First-principles data

Compound  Space group  Case  Theory  Remark  Result
zinc-blende SiGe  F-43m  Au on Si's site, an ordered alloy, charge +1, spin 1, about C1 symmetry, nucleus: Si with 4 Ge at 2.39 to 2.40 Å, 3.96 Å from the atom with the most spin  DD-PBE0 on HSE06 geometries  the ground state is unsure; the isotropic part lacks core polarization  isotropic ²⁹Si hyperfine coupling a -4.06 MHz; axial ²⁹Si hyperfine coupling b (A∥ = a + 2b) -1.97 MHz
GaSb  F-43m, cubic  (111)[11-2] shear loading, all other σ_ij = 0  DFT (r2SCAN)  -  volume change (at 1.4% shear strain) 0.0 %; volume change (at 3.5% shear strain) 0.0 %; volume change (at 7% shear strain) 0.0 %; volume change (at 10.5% shear strain) -0.2 %; volume change (at 14% shear strain) -0.2 %; volume change (at 17.5% shear strain) -0.4 %
4H-SiC  -  complex of a vacant silicon site and an interstitial hydrogen atom, at a hexagonal (h) Si lattice site, total spin moment 1 μB in the 0 charge state and 2 μB in the -1 charge state  HISS  may be a broken-symmetry spin state; the spin is unsure; such values missed their lab check  emission width at 0 K (electron capture at charge 0) 0.31 eV; emission width at 0 K (hole capture at charge -1) 0.42 eV
monoclinic HfO2  P2_1/c, monoclinic  complex of a substitutional aluminum impurity at the hafnium site and a substitutional aluminum impurity at the hafnium site, total magnetic moment 0 μB for q = 0 and 1 μB for q = -1, metastable configuration at q = -1  DD-r2SCAN  a lower electronic state was found; one charge is never the lowest (negative U); the host also self-traps holes; such barriers missed their lab check, and real ones can be far lower  classical capture barrier from the configuration-coordinate curves (hole capture at charge -1) 0.13 eV
Al5Y3O12 garnet  -  substitutional phosphorus impurity at the oxygen site  DFT (r2SCAN)  -  unpaired electrons (charge +7) 0.0
Al2MgO4 spinel  -  substitutional platinum impurity at the aluminum site  hybrid DFT (HSE06)  this charge state isn't settled  distance from the Pt atom to its nearest neighbour, O (charge +1) 1.99 Å; displacement of the Pt atom from the lattice site (charge +1) 0.01 Å; distance from the Pt atom to its nearest neighbour, O (charge 0) 2.02 Å; displacement of the Pt atom from the lattice site (charge 0) 0.01 Å; distance from the Pt atom to its nearest neighbour, O (charge -1) 2.03 Å; displacement of the Pt atom from the lattice site (charge -1) 0.00 Å
(101)-oriented alpha-cristobalite SiO2 with 4.9 Q3 Si-OH surface sites per nm²  -  band of the bend of OH bonded to Si (mixed with the Si-O stretch of OH bonded to Si; motion of the slab's own bonds; 5 modes per cell) at the reacting site after the step O-SiMe3* + Al2Me6 → O-Al2Me5* + SiMe4 (earlier: SiMe3(NMe2) binds at O-H and loses NMe2 as HNMe2), 1.6 nm² per periodic cell  rev-vdW-DF2  not checked against measurements; the product may have lower forms  infrared intensity (per cell, field normal to the surface) 320 km/mol
Ta2N  P-3m1, trigonal  free-standing 0.44 nm diameter [10-10] nanowire, longitudinal transport at 300 K, one 6-atom Ta4N2 unit per period  PBEsol on rescaled r2SCAN geometries  not checked against measurements; functionals differ widely on its moments  ballistic conductance 4.90 G₀; ballistic conductance per cross-sectional area 2.54 ×10¹⁵ S/m²; ratio to the bulk's ballistic conductance per area 3.65; ratio to the bulk's conductivity (at the same constant relaxation time) 3.39
HfSiO4  I41/amd  La on Hf's site next to La on Hf's site, charge -1, spin 1/2, about C2h symmetry, nucleus: La with 8 O at 2.27 to 2.50 Å, part of the defect, 2.33 Å from the atom with the most spin, mean of 2 alike  r2SCAN on HSE06 geometries  -  net spin on the atom (in its Voronoi cell) 0.014 electrons
Co diffusion along the coincidence interface between Cu (111) and the O-terminated (0001) face of α-quartz SiO2  -  lattices matched 4:1 by surface cells, in-plane rotation 0°, SiO2 lattice strained to fit by 2.8% and 2.8%  DFT (PBEsol)  the same calculation in r2SCAN missed its lab check; an idealized interface  energy of the substitutional Co above the most stable state of Co there 0.00 eV; energy of the pair of substitutional Co and a vacancy on Cu sites above the most stable state of Co there 0.12 eV; energy of the Co interstitial or interstitialcy above the most stable state of Co there 0.74 eV
pristine monoclinic ZrO2(-111)  -  C atom (bonded to O and Co; one of 5 alike) of intact adsorbed dicobalt hexacarbonyl tert-butylacetylene, adsorption density 0.75 nm⁻²  HSE06 ΔSCF on r2SCAN+rVV10 geometries  its lab check passed, but had no case like this; at best metastable, as a reacted form is lower; less sure, as electrons probably drifted into a level that the hole pulls down  core-level C 1s binding energy (from the vacuum level of the adsorbate-free surface, calibrated to one measured line) 292.38 eV
SiH3SiH2SiH2* → SiH3SiH2* + SiH2* on Co/Si-terminated CoSi2(110)  -  -  harmonic transition-state theory on r2SCAN+rVV10//rev-vdW-DF2  the same calculation in rev-vdW-DF2 missed its lab check on barriers; a bond is so stretched that an adsorbate may be little more than its pieces; the barrier may be far too high, as the path may not begin at the reactant's lowest pose  log10 of the forward rate constant in s⁻¹ (200 °C) 2.7; log10 of the forward rate constant in s⁻¹ (300 °C) 4.5; log10 of the forward rate constant in s⁻¹ (400 °C) 5.8; log10 of the backward rate constant in s⁻¹ (300 °C, per site at unit coverages) 0.3